Computed values

With transition-state theory on r²SCAN+rVV10, we obtain for an isolated F atom on pristine Pnma-NiSi(010) (b < a, c) (remark: this method missed its lab check on barriers; the search for paths was incomplete; probably depends on the cell's size; the thin slab distorts; the surface is metastable, as it has a lower form) a per-path rate constant for hopping in the direction with the second-lowest barrier at 25 °C of 2.5e-24 s⁻¹, a per-path rate constant for hopping in the direction with the second-lowest barrier at 100 °C of 5.3e-17 s⁻¹, a per-path rate constant for hopping in the direction with the second-lowest barrier at 250 °C of 1.2e-08 s⁻¹ and a per-path rate constant for hopping in the direction with the second-lowest barrier at 400 °C of 0.00052 s⁻¹.
Calculations on the gas-phase ion-pair formation e⁻ + SnCl3(OCH2CF3) → SnCl2(OCH2CF3)⁺ (rearranged) + Cl⁻ + e⁻ with r²SCAN-D4//ωB97X-D3(BJ) (remark: not checked against measurements) yield a thermodynamic energy threshold E_thr at 0 K of 8.10 eV.
Calculations on the non-polar Pbcn phase of Hf₀.₅Zr₀.₅O₂ with 12.5% of the cations replaced by Sb and 3.12% of the O sites vacant for charge compensation (zero stress, one Hf₁₄Zr₁₄Sb₄O₆₂ special quasirandom structure (SQS)) with r²SCAN (remark: not checked against measurements) yield an energy difference from the polar Pca2_1 phase, E − E(Pca2_1) of 30.9 meV per formula unit.
Calculations on a Zn atom (bonded to 3 O; to 4 O without the defect; 3.90 Å from the defect) at an O vacancy holding two H (charge 0; as two H on metals; the missing O was bonded to 2 Ga and 1 Zn; nearest metals Ga at 1.7 Å, Zn at 1.9 Å, Ga at 2.9 Å, Zn at 3.4 Å and Zn at 3.6 Å) in gallium zinc oxide (amorphous, 1 Ga per 5 Zn) with HSE06 on r²SCAN geometries (remark: such values missed their lab check; a learned potential made the glass; includes a lasting rearrangement of the glass) yield a ⁶⁷Zn quadrupole coupling constant (C_Q) of 48.6 MHz.
With HSE06 on r²SCAN geometries, we obtain for a Ga atom (bonded to 5 O; to 4 O without the defect; 3.75 Å from the defect) at an O vacancy (charge +2; the missing O was bonded to 2 In and 1 Ga; nearest metals In at 2.2 Å, Ga at 2.9 Å, Zn at 3.2 Å, In at 3.4 Å and Ga at 3.8 Å) in amorphous In-Ga-Zn-O (In:Ga:Zn = 2:1:1) (remark: such values missed their lab check; a learned potential made the glass; the sign means little, as η is near 1) a C_Q(⁷¹Ga) of -16.8 MHz.
With r²SCAN, we obtain for interstitial Sc in amorphous Al₂O₃ (charge state q = 0, lowest-energy site per supercell, averaged over supercells) (remark: this method missed its lab check; a learned potential made the glass; charge or spin leaves the guest in some cells) a nearest-neighbour distance from Sc of 2.04 Å.
With r²SCAN+rVV10//rev-vdW-DF2, we obtain for the reaction C₂H₄(a) → CH₂CH(a) + H(a) on PtSi(011), Si termination, b < a < c axis convention (remark: not checked against measurements) a reaction energy at infinite separation of the adsorbed species of 0.41 eV.
Calculations on an isolated pair of neutral Cl and Br atoms (lowest electronic state found, the interaction energy over the bare nuclei's repulsion) with scalar-relativistic r²SCAN (remark: not checked against measurements) yield an interatomic screening function at 1.1 Å separation of 0.00929, an interatomic screening function at 1.2 Å separation of 0.00639, an interatomic screening function at 1.3 Å separation of 0.00424, an interatomic screening function at 1.4 Å separation of 0.00268, an interatomic screening function at 1.5 Å separation of 0.00156 and an interatomic screening function at 1.6 Å separation of 0.000781.
Calculations on Mo(C6H6)2 adsorbed on a full inhibitor layer of acetylacetone (enol) (bound by Hacac + OH* → C5H7O2* + H2O; 3.6 per nm²), less one molecule per cell, on a-Al₂O₃ with a surface OH coverage of 7.2 per nm² (lateral cell area: 1.11 nm²) with r²SCAN+rVV10 (remark: not checked against measurements; a structure isn't fully relaxed; one patch of a glass that a learned potential made; the slab has a lower form) yield a non-dissociative adsorption energy (negative if bound) of -0.55 eV.
With optB88-vdW//r²SCAN+rVV10, we obtain for the reaction EtOH → OEt* + H* (by O-H scission; EtOH = ethanol) on a-HfO₂ with a surface OH coverage of 6.7 per nm² (lateral cell area: 1.19 nm²) (remark: not checked against measurements; one patch of a glass that a learned potential made) a reaction energy before product desorption, relative to the separated reactants of -0.99 eV.
Calculations on the reaction Ge2H6 → Ge2H5* + H* (with the H going to the surface's O, opening one of the surface's Si-O bonds) on dehydrated amorphous SiO₂ with 1.4 free OH groups per nm² and strained, exposed Si atoms (lateral cell area: 1.45 nm²) with rev-vdW-DF2//r²SCAN+rVV10 (remark: r2SCAN+rVV10 missed its lab check on barriers; one patch of a glass that a learned potential made; the slab has a lower form) yield a surface reaction barrier starting from the adsorbed state of 1.24 eV and a transition-state energy referenced to the reactants at infinite separation of 0.77 eV.
Calculations on N solute at the Ir Σ5(310)[001] STGB (fcc) (interstitial solute, N/A = 4.28 nm⁻²) with LAK + Landauer transport (remark: the same calculation in r2SCAN missed its lab check on pure metals' clean boundaries; the solute changed the boundary's structure; the functionals differ widely on the added resistance; may not be converged) yield an excess specific resistance relative to the clean boundary of -0.002 fΩ m², a resistance-area product of 0.818 fΩ m², an average probability of electron reflection of 62.2 % and a G/A (Landauer) of 0.7612 ×10¹⁵ S/m².